We ran optB88-vdW//rev-vdW-DF2 on the loss of one F atom from adsorbed RuOF to the Ru(0001) surface, leaving RuO* and F*, at an oxygen precoverage of 7.9 atoms per nm² (1.02 nm² cell) (remark: this method puts whole depositions too far uphill) and found that its ΔrE for separately adsorbed species is 1.00 eV.
When the reaction O-H* + Hf(MeCp)2Me2 → O-Hf(MeCp)2Me* + CH4 (Hf(MeCp)2Me2 = dimethylbis(methylcyclopentadienyl)hafnium) at a full inhibitor layer of acetic acid (bound by AcOH + OH* → C2H3O2* + H2O; 3.4 per nm²), less one molecule per cell, on amorphous SiO2 with 4.1 OH per nm² (1.45 nm² cell) is calculated with optB88-vdW//r²SCAN+rVV10 (remark: not checked against measurements; one patch of a glass that a learned potential made; the separated products may be too high; the slab has a lower form), the net reaction energy with reactants and products at infinite separation is -2.40 eV.
When the reaction Mg(C5H5)2(g) → MgC5H5* + C5H5* (dissociative adsorption; MgC5H5 goes to the Ga atom and C5H5 to the N atom) at two top atoms that surface each other across a trough (bare Ga and bare N) on clean (11-20) surface of GaN (1.14 nm² cell) is calculated with rev-vdW-DF2//r²SCAN+rVV10 (remark: not checked against measurements; one fragment hasn't reached its own site), the reaction energy from separated reactants to product is -0.51 eV.
We ran r²SCAN+rVV10//rev-vdW-DF2 on the surface reaction CH3NCH2CHN(CH3)CH3_ads → CH3NCH2CHN(CH2)CH3_ads + H_ads on NiSi(111), Ni/Si termination (remark: not checked against measurements) and found that its ΔrE for separately adsorbed species is -0.33 eV.
We ran rev-vdW-DF2//r²SCAN+rVV10 on the reaction Ru(tmm)(CO)3 → Ru(tmm)(CO)2* + CO* (Ru(tmm)(CO)3 = tricarbonyl(trimethylenemethane)ruthenium) at a full inhibitor layer of 2,2,6,6-tetramethyl-3,5-heptanedione (enol) (bound by Hthd → C11H19O2* + ½ H2; 1.3 per nm²), less one molecule per cell, on bare copper(111) (1.48 nm² cell) (remark: not checked against measurements; the inhibitors move aside, over an unknown barrier) and found that its reaction energy before product desorption, relative to the separated reactants is -1.18 eV.
When the surface reaction MoOCl4(ads) + Al(ads) → MoOCl3(ads) + AlCl(ads) on Mo(110) is calculated with rev-vdW-DF2 (remark: this method puts whole depositions too far uphill), the ΔrE for separately adsorbed species is -0.70 eV.
We ran r²SCAN+rVV10 on the reaction HfCp(NMe2)3 → Hf(C5H5)(NMe2)2* + NMe2* (HfCp(NMe2)3 = (cyclopentadienyl)tris(dimethylamido)hafnium) on amorphous WO3 with 4.1 OH per nm² (a model of tungsten's native oxide) (1.46 nm² cell) (remark: not checked against measurements; one patch of a glass that a learned potential made) and found that its reaction energy before product desorption, relative to the separated reactants is -1.78 eV.
When acac* + O* → CH3C(O)CC(CH3)O* + OH* on the Ir(211) surface (acac: acetylacetonate) is calculated with optB88-vdW//rev-vdW-DF2 (remark: not checked against measurements), the ΔrE for separately adsorbed species is -0.11 eV.